C_Si-Al_Si in zinc-blende CSi (3C polytype, charge state -1, point group Cs) was studied in HSE06 at r2SCAN's lattice, where its average C–C bond length over 4 bonds to the defect C equals 1.665 Å.